Simulation summary

| formula | space group | case | functional | remark | result |
|---|---|---|---|---|---|
| KCu2PS4 | Pbcm | non-spin-polarized | r2SCAN meta-GGA | - | average volume per atom 23.3 Å³ per atom |
| BaSc2HfInCO | P4/nmm | - | r2SCAN meta-GGA | - | calculated bandgap 0.00 eV |
| Eu2BeSi3 | P63/mmc | (10-14) surface | r2SCAN meta-GGA | - | r2SCAN molecular adsorption energy of CH4 -0.19 eV |
| HgCd3Ta4O14 | Pmna | - | HSE06 hybrid DFT | - | calculated bandgap 3.15 eV |
| Fe6BAs2 | P-62m | - | r2SCAN meta-GGA | - | density 7.83 g/cm³; energy above the convex hull of competing phases 66 meV per atom; cohesive energy (E_coh) 4.50 eV atom⁻¹; total DOS at the Fermi energy 0.47 per eV per atom |
| SbAs3 | Cm | - | r2SCAN+rVV10 | - | net magnetization 0.00 μB per atom |
| BiRh3O6 | C2/m | - | r2SCAN meta-GGA | - | net magnetization 0.00 μB per atom |
| CrBO3 | R-3c | (10-14) surface, slab: large | the study of adsorption in HSE06 (starting from r2SCAN's structures) | - | HSE06 adsorption energy of OH 1.17 eV |
| sodium zirconium oxide (Na2ZrO3) | C2/m | - | HSE06 hybrid DFT | - | calculated bandgap 6.10 eV |
| GaRh3O6 | R-3 | - | r2SCAN meta-GGA | - | calculated bandgap 1.27 eV |
| CdZn3Sn4N8 | P-4m2 | - | the study of doping limits (r2SCAN+rVV10, against HSE06's band edges) | - | p-type dopability limit above the valence band edge 1.43 eV; n-type doping limit below the conduction band minimum -1.61 eV |
| Mg2Ta2W3N8 | Cmcm | - | r2SCAN meta-GGA | - | heat of formation -1.07 eV atom⁻¹ |
| Sr2BiAlS5 | Pnma | - | HSE06 hybrid DFT | - | calculated bandgap 3.24 eV |
| Ti5Ta3N8 | Im-3m | compare: mixture | RPBE against the same mixture relaxed again | - | E_RPBE(compound) − E_RPBE(competing-phase mixture) 94 meV per atom |
| La2Pd2O7 | Fd-3m | N on O's site | the study of a defect (r2SCAN, against HSE06's band edges) | - | ΔEf of the defect at midgap under optimal growth conditions for its formation 4.20 eV |
| BaRu2O6 | P-31m | - | r2SCAN meta-GGA | - | bulk modulus B 100 GPa |
| germanium ditelluride (GeTe2) | P4_2/nmc | - | r2SCAN+D4 | - | average volume per atom 33.0 Å³ per atom |
| WMoC | P21/c | - | r2SCAN meta-GGA | - | heat of formation -0.08 eV atom⁻¹ |
| YPd5Cd2 | I4/mmm | - | r2SCAN meta-GGA | - | average volume per atom 17.1 Å³ per atom |
| Ni4Pt3 | R-3m | - | r2SCAN meta-GGA | - | shear elastic modulus 94 GPa; Young's modulus E 248 GPa |
| zinc-blende cadmium monosulfide | - | Br on the S site | a hydrogen-like model (on r2SCAN's band mass) | a hydrogen-like estimate | distance of the deepest charge transition level from the closer band edge, calculated with HSE06 0.03 eV; HSE06 bromine donor ionization energy 0.03 eV |
| SrBiO3 | P21/c | - | r2SCAN, with faces that a learned potential relaxed and DFT didn't | - | E_f (5 nm NP, from slabs relaxed by MLIP, not DFT) -1.891 eV atom⁻¹ |
| AgCr2O4 | Fd-3m | - | r2SCAN meta-GGA | - | shear elastic modulus 32 GPa; Young's modulus E 91 GPa |
| Pd8Zr33N30 | I4/mmm | - | r2SCAN meta-GGA | - | density 7.83 g/cm³; energy above the convex hull of competing phases 57 meV per atom; cohesive energy (E_coh) 6.85 eV atom⁻¹; total DOS at the Fermi energy 0.35 per eV per atom |